Computed values

Q: What does RPBE//r2SCAN+rVV10 give for the reaction O-In(NMe2)2* + H2O → O-In(NMe2)(OH)* + HNMe2 (co-reactant's ligand exchange; following O-H* + In(NMe2)3 → O-In(NMe2)2* + HNMe2; the grafted In is bonded to one O and two OH of the surface) on hydroxyl-terminated β-Ga2O3(010), 5.8 terminal OH and 5.8 bridging OH per nm² (surface cell area 1.37 nm²) (remark: not checked against measurements)?
A: The energy of adsorption before reaction, with negative values for bound states is 0.04 eV, the overall reaction energy at the best site found, separated reactants to separated products is -1.34 eV and the energy of the adsorbed products relative to the separated reactants, before desorption is -0.40 eV.

Q: What does r2SCAN+rVV10 give for the etch step H2O2(g) → H2O (near the surface, with no covalent bond to it) + O (on the site's own Si and its neighbour H), with the surface's Si-H parted (the first reaction of H2O2 near the Si-Si back bond of (*Si)(*SiH)2SiH) on Si(110), with one H on each top Si atom (1.25 nm² cell) (remark: not checked against measurements)?
A: The energy change on adsorption of the intact reactant (negative if bound) is -0.22 eV and the reaction energy from separated reactants to product is -4.49 eV.

Task: estimate the rev-vdW-DF2//r2SCAN+rVV10 result for the reaction SiCl4 → SiCl3* + Cl* (dissociative adsorption) on Co(0001) clean surface (surface cell area 0.84 nm²) (remark: not checked against measurements).
Answer: energy of adsorption before reaction, with negative values for bound states -0.41 eV and reaction energy for the lowest-energy site found, from separated reactants to product -2.13 eV

Task: estimate the rev-vdW-DF2//r2SCAN+rVV10 result for the reaction H2(g) + F* → H* + HF(g) (exchange with a surface group; the two bonds swap partners) at a surface Ge atom on F/Ge(001)-(2×1) (surface cell area 2.56 nm²) (remark: not checked against measurements).
Answer: energy of adsorption before reaction, with negative values for bound states -0.06 eV, ΔE_rxn from the separated reactants to the separated products 0.16 eV, energy of the adsorbed products relative to the separated reactants, before desorption -0.31 eV and energy cost of desorbing the gaseous product from the surface 0.47 eV

Task: estimate the rev-vdW-DF2//r2SCAN+rVV10 result for the reaction O-AlMeCl* + N2O → O-AlCl(OMe)* + N2 (oxidant's insertion; following O-H* + AlMe2Cl → O-AlMeCl* + CH4; the grafted Al is bonded to one O and one OH of the surface) on OH-terminated α-cristobalite SiO2(101) with 4.9 OH nm⁻² as single silanols (1.63 nm² surface cell) (remark: not checked against measurements).
Answer: energy change on reactant adsorption (adsorbed minus separated) -0.23 eV, ΔE_rxn (separated reactants → separated products) -3.16 eV, reaction energy ΔE_r before product desorption, referenced to the separated reactants -3.28 eV and ΔE for desorption of the volatile product 0.12 eV

Q: What does ωB97M-V//r2SCAN+rVV10 give for the reaction O-SnCl3* + H2O → O-SnCl2(OH)* + HCl (co-reactant's ligand exchange; following O-H* + SnCl4 → O-SnCl3* + HCl; the grafted Sn is bonded to one O and one OH of the surface) on hydroxylated rutile SnO2(110) at terminal and bridging OH coverages of 4.7 and 4.7 per nm² (surface cell area 1.29 nm²) (remark: not checked against measurements; sensitive to the slab's thickness)?
A: The energy of adsorption before reaction, with negative values for bound states is -0.68 eV, the ΔE_rxn from the separated reactants to the separated products is 0.54 eV, the overall reaction energy at the best site found, separated reactants to separated products is 0.34 eV, the energy of the adsorbed products relative to the separated reactants, before desorption is 0.21 eV and the energy cost of desorbing the gaseous product from the surface is 0.33 eV.

Task: estimate the HSE06-D3(BJ)//r2SCAN+rVV10 result for the etch step *TiCl + HCl(g) → *TiCl-Cl + H (on 1 O) (HCl splitting its H-Cl bond; once the site has reacted with 1 HCl) on bare tetragonal SrTiO3(001), TiO2-ended (1.21 nm² cell) (remark: not checked against measurements).
Answer: energy of adsorption before the reaction step (negative if bound) -0.93 eV

Task: estimate the RPBE//r2SCAN+rVV10 result for the ligand transfer F* + TiCl4 → Cl* + TiFCl3, which hands Cl to a top Sc atom (originally bonded to 5 F; already with 1 Cl in place of as many F) on fivefold-coordinated site on ScF3(100) (surface unit cell of 1.62 nm²) (remark: not checked against measurements).
Answer: energy of adsorption before the reaction step (negative if bound) 0.05 eV

Task: estimate the HSE06-D3(BJ)//r2SCAN+rVV10 with a CCSD(T) cluster correction result for the etch step (*Si)3CH + CH3(g) → (*Si)3C• + CH4(g) (CH3• taking H) on 4H-SiC(000-1), with one H on each top C atom (0.98 nm² cell) (remark: not checked against measurements; on the hexagonally stacked one of this polytype's two terraces).
Answer: energy change on adsorption of the intact reactant (negative if bound) -0.12 eV, ΔE (separated reactants → separated products) -0.23 eV, reaction energy before product desorption (relative to isolated reactants) -0.38 eV and energy required to desorb the volatile reaction product 0.15 eV

Task: estimate the r2SCAN+rVV10 result for the reaction Ta-N-H* + TaCl5 → Ta-N-TaCl4* + HCl (next cycle's ligand exchange; following N-H* + TaCl5 → N-TaCl4* + HCl and then N-TaCl4* + NH3 → N-TaCl3(NH2)* + HCl and then N-TaCl3(NH2)* + NH3 → N-TaCl2(NH2)2* + HCl and then N-TaCl2(NH2)2* + NH3 → N-TaCl(NH2)3* + HCl and then N-TaCl(NH2)3* + NH3 → N-Ta(NH2)4* + HCl; the grafted Ta is bonded to one NH of the surface) on β-Si3N4(0001) with 6.0 NH2 and 6.0 NH per nm² (1.50 nm² cell) (remark: not checked against measurements).
Answer: energy change on reactant adsorption (adsorbed minus separated) -2.13 eV, ΔE_rxn (separated reactants → separated products) -1.01 eV, reaction energy ΔE at the best site sampled, with reactants and products at infinite separation -1.12 eV, reaction energy ΔE_r before product desorption, referenced to the separated reactants -1.47 eV and ΔE for desorption of the volatile product 0.45 eV

Q: What does r2SCAN+rVV10 give for the etch step NF3(g) → 2 F (each on 1 Al) + NF (on 2 Al and 2 O), with the surface's Al-O formed, and Al-O parted (NF3 breaking its N-F bond) on bare amorphous Al2O3 (1.11 nm² cell) (remark: not checked against measurements; one patch of a glass that a learned potential made)?
A: The energy change on adsorption of the intact reactant (negative if bound) is -0.50 eV and the reaction energy from separated reactants to product is -4.21 eV.

Q: What does rev-vdW-DF2//r2SCAN+rVV10 give for the reaction TiCl4 → TiCl3* + Cl* (dissociative adsorption) on bare TiO2(101) in the anatase structure (1.16 nm² surface cell) (remark: not checked against measurements)?
A: The energy change on reactant adsorption (adsorbed minus separated) is -1.37 eV and the reaction energy relative to the separated reactants is -1.39 eV.

Task: estimate the HSE06-D3(BJ)//r2SCAN+rVV10 result for the reaction Ti(NMe2)4 → Ti(NMe2)3* + NMe2* (dissociative adsorption) on bare InP(110) (1.47 nm² cell) (remark: not checked against measurements).
Answer: energy of adsorption before reaction, with negative values for bound states -1.75 eV, reaction energy relative to the separated reactants -1.37 eV and reaction energy for the lowest-energy site found, from separated reactants to product -1.41 eV

Task: estimate the RPBE//r2SCAN+rVV10 result for the etch step (*GeH)(*Si)2SiH + H2O2(g) → (*Si)2SiH(OH) + *GeH(OH) (H2O2 breaking the Si-Ge dimer bond) on H-terminated Si0.5Ge0.5(100)-(2×1) with one H per dimer atom (silicon atom with starting bonds of 1.49 Å to hydrogen, 2.35 and 2.36 Å to silicon and 2.46 Å to germanium, losing the 2.46 Å bond, 1.22 nm² simulation cell) (remark: not checked against measurements; one random arrangement of the alloy).
Answer: energy change on adsorption of the intact reactant (negative if bound) 0.10 eV and reaction energy from separated reactants to product -3.83 eV

Q: What does HSE06-D3(BJ)//r2SCAN+rVV10 give for the etch step ClF3(g) → ClF2 (on 1 O) + F (on 1 Ge) (ClF3 breaking its Cl-F bond) on bare rutile GeO2(110) (1.07 nm² cell) (remark: not checked against measurements; sensitive to the slab's thickness)?
A: The energy change on adsorption of the intact reactant (negative if bound) is -0.79 eV and the reaction energy from separated reactants to product is -1.87 eV.

Q: What does RPBE//r2SCAN+rVV10 give for the etch step *HfF + HF(g) → *HfF-F + H (on 1 O), where F is shared with Hf (HF splitting its H-F bond; once the site has reacted with 1 HF) on bare m-HfO2(001) surface (surface unit cell of 1.06 nm²) (remark: not checked against measurements; the surface is metastable, as it has a lower form)?
A: The energy of adsorption before the reaction step (negative if bound) is -0.18 eV and the reaction energy from the separated reactants to the product is -1.70 eV.

Task: estimate the r2SCAN+rVV10 result for the ligand transfer F* + CCl4 → Cl* + CFCl3, which hands Cl to a top Zr atom (originally bonded to 6 F) on β-ZrF4 (-111) facet (surface unit cell of 1.80 nm²) (remark: not checked against measurements).
Answer: energy of adsorption before the reaction step (negative if bound) -0.59 eV, ΔE_rxn (separated reactants → separated products) 0.01 eV, ΔE from separated reactants to adsorbed products, prior to desorption -0.47 eV and desorption energy of the gaseous reaction product 0.48 eV

Q: What does rev-vdW-DF2//r2SCAN+rVV10 give for the reaction CCTBA → CO* + C11H10Co2O5* (dissociative adsorption) on bare Cu(111) (0.88 nm² cell) (remark: not checked against measurements; a bond of the adsorbed molecule has already changed)?
A: The energy of adsorption before reaction, with negative values for bound states is -0.60 eV.

Task: estimate the r2SCAN+rVV10 result for the reaction OH* + H2S → SH* + H2O (surface group's replacement) on hydroxylated cubic bixbyite In2O3(111) with 3.4 bridging OH groups per nm² (surface cell area 1.78 nm²) (remark: not checked against measurements).
Answer: energy of adsorption before reaction, with negative values for bound states -0.61 eV

Task: estimate the RPBE//r2SCAN+rVV10 result for the etch step *ZnF + HF(g) → *ZnF-F + H (on 1 O), where F is shared with Zn (HF splitting its H-F bond; once the site has reacted with 1 HF) on clean w-ZnO(10-10) (1.34 nm² supercell) (remark: not checked against measurements).
Answer: energy change on adsorption of the intact reactant (negative if bound) -0.68 eV, reaction energy from separated reactants to product -0.66 eV and lowest-energy-product ΔE for the same dissociation, from separated reactants, bonding may differ from the equation -0.79 eV

Task: estimate the ωB97M-V//r2SCAN+rVV10 result for the ligand transfer F* + AlCl2(CH3) → Cl* + AlFCl(CH3), which hands Cl to a top Hf atom (originally bonded to 6 F) on HfF4(100) surface (surface unit cell of 1.52 nm²) (remark: not checked against measurements).
Answer: energy of adsorption before the reaction step (negative if bound) -1.88 eV, ΔE_rxn (separated reactants → separated products) -0.01 eV, ΔE from separated reactants to adsorbed products, prior to desorption -2.04 eV and desorption energy of the gaseous reaction product 2.03 eV

Q: What does RPBE//r2SCAN+rVV10 give for the etch step NF3(g) → F (on 1 W) + NF2 (on 1 O) (NF3 breaking its N-F bond) on bare m-WO3(001) surface (surface unit cell of 1.08 nm²) (remark: not checked against measurements)?
A: The energy of adsorption before the reaction step (negative if bound) is 0.33 eV and the reaction energy from the separated reactants to the product is 0.35 eV.

Q: What does RPBE//r2SCAN+rVV10 give for the reaction In(CH3)3(g) → In(CH3)2* + CH3* (dissociative adsorption; In(CH3)2 goes to the Sb atom and CH3 to the In atom) at two bonded surface atoms (bare In and bare Sb) on adsorbate-free InSb(110) (surface cell area 1.80 nm²) (remark: not checked against measurements)?
A: The energy of adsorption before reaction, with negative values for bound states is 0.30 eV and the reaction energy relative to the separated reactants is -0.11 eV.

Q: What does HSE06-D3(BJ)//r2SCAN+rVV10 give for the reaction PH3(g) + Cl* → PH2* + HCl(g) (exchange with a surface group; the molecule's H atom bonds to the surface group's Cl atom, and the rest of the molecule stays on the surface) at a surface Ga atom on otherwise clean GaAs(111)A-2×2 (a neighbouring As bears H, 1.66 nm² cell) (remark: not checked against measurements)?
A: The energy of adsorption before reaction, with negative values for bound states is -0.82 eV, the ΔE_rxn from the separated reactants to the separated products is 1.13 eV, the energy of the adsorbed products relative to the separated reactants, before desorption is 0.68 eV and the energy cost of desorbing the gaseous product from the surface is 0.46 eV.

Task: estimate the RPBE//r2SCAN+rVV10 result for the reaction SiH2Cl2(g) + H* → SiH2Cl* + HCl(g) (exchange with a surface group; the molecule's Cl atom bonds to the surface group's H atom, and the rest of the molecule stays on the surface) at a surface In atom on H-passivated InN(0001) (θ_H = 0.75 ML, cell area 1.30 nm²) (remark: not checked against measurements).
Answer: energy of adsorption before reaction, with negative values for bound states 0.05 eV

Task: estimate the RPBE//r2SCAN+rVV10 result for the etch step CH2F2(g) → CH2F (on 1 O and 1 Zr) + F (on 2 Zr), with the surface's Zr-O parted (CH2F2 breaking its C-F bond) on bare m-ZrO2(001) surface (surface unit cell of 1.07 nm²) (remark: not checked against measurements; the surface is metastable, as it has a lower form).
Answer: energy of adsorption before the reaction step (negative if bound) 0.03 eV and reaction energy from the separated reactants to the product -2.12 eV